The recoil ejection of CuS from the surface of (111)-oriented copper with 1.5 × 10¹⁴ sulfur atoms/cm² added to its bare surface (CuS incl. shared ligands, outward surface-normal recoil of 9.019 eV (one trajectory), 9 Cu-Cu and 2 S-Cu surface bonds, Cu 1.60 Å below the top atom, 0.66 nm² cell, 0 K) was studied in r2SCAN molecular dynamics, where its Δz(CuS, t = 118.97 fs) equals 3.51 angstrom, its Δz(CuS, t = 146.37 fs) equals 4.02 angstrom and its Δz(CuS, t = 176.28 fs) equals 4.52 angstrom.